LDA run on P21/c-phase ZrO₂ with an uncompensated oxygen-vacancy concentration of 3.12% of oxygen sites, in-plane lattice fixed to that of the (111)-oriented polar phase under +2% biaxial strain, own lowest-energy orientation, Zr₃₂O₆₂ supercell (remark: not checked against measurements) finished: shortest edge of the pseudocubic cell = 4.911 Å, middle edge of the pseudocubic cell = 5.063 Å, longest edge of the pseudocubic cell = 5.298 Å
LDA run on monoclinic (P21/c) Hf0.5Zr0.5O2 with Y on 3.12% of the cation sites, Sc on 3.12% of the cation sites and compensating vacancies on 1.56% of the O sites, stress-free, one quasi-random Hf15Zr15YScO63 cell (remark: not checked against measurements) finished: shortest edge of the pseudocubic cell = 5.082 Å, middle edge of the pseudocubic cell = 5.165 Å, longest edge of the pseudocubic cell = 5.229 Å
LDA run on t-phase HfO₂ (space group P42/nmc) with 6.25 cation% La and 3.12 cation% Mo, fully relaxed Hf₂₉La₂MoO₆₄ supercell, one special quasi-random structure (remark: not checked against measurements; the tetragonal cell is distorted, and is tetragonal only on average) finished: shortest edge of the pseudocubic cell = 5.065 Å, middle edge of the pseudocubic cell = 5.085 Å, longest edge of the pseudocubic cell = 5.089 Å
PBEsol run on polar orthorhombic (Pca21) ZrO2 with Si on 6.25% of the cation sites, clamped to the polar phase's (111) plane at +1% biaxial strain, in its own lowest orientation, one quasi-random Zr30Si2O64 cell (remark: not checked against measurements; the best-oriented polar phase is strongly distorted) finished: shortest edge of the pseudocubic cell = 5.051 Å, middle edge of the pseudocubic cell = 5.070 Å, longest edge of the pseudocubic cell = 5.283 Å
LDA run on charge-compensated Sc-doped tetragonal Hf₀.₅Zr₀.₅O₂ (P42/nmc) with Sc on 6.25% of cation sites and vacancies on 1.56% of O sites, on a (111) polar-phase template at -3% epitaxial strain, in its own energetically favored orientation, one Hf₁₅Zr₁₅Sc₂O₆₃ quasirandom configuration (remark: not checked against measurements; the tetragonal cell is distorted, and is tetragonal only on average) finished: shortest edge of the pseudocubic cell = 5.066 Å, middle edge of the pseudocubic cell = 5.072 Å, longest edge of the pseudocubic cell = 5.181 Å
r²SCAN run on HfO₂ (Pbcn, SG 60) with magnesium at 3.12% of cation sites, charge neutrality being kept by oxygen vacancies at 1.56% of oxygen sites, on a (001) polar-phase template at -3% epitaxial strain, in its own energetically favored orientation, one Hf₃₁MgO₆₃ quasirandom configuration (remark: not checked against measurements) finished: shortest edge of the pseudocubic cell = 4.877 Å, middle edge of the pseudocubic cell = 5.082 Å, longest edge of the pseudocubic cell = 5.810 Å
r²SCAN run on Y,Ta-codoped polar orthorhombic ZrO₂ (Pca2₁) with 6.25% Y and 6.25% Ta on the cation sites, on a (001) polar-phase template at -2% epitaxial strain, in its own energetically favored orientation, one Zr₂₈Y₂Ta₂O₆₄ quasirandom configuration (remark: not checked against measurements) finished: shortest edge of the pseudocubic cell = 4.978 Å, middle edge of the pseudocubic cell = 5.184 Å, longest edge of the pseudocubic cell = 5.309 Å
r²SCAN run on Y-substituted ZrO₂ in the monoclinic P21/c structure (12.5% of cation sites, filled layer by layer in adjacent planes normal to the polar phase's c axis) with charge-balancing vacancies on 3.12% of the O sublattice, Zr₂₈Y₄O₆₂ cell at its equilibrium lattice parameters finished: shortest edge of the pseudocubic cell = 5.197 Å, middle edge of the pseudocubic cell = 5.245 Å, longest edge of the pseudocubic cell = 5.359 Å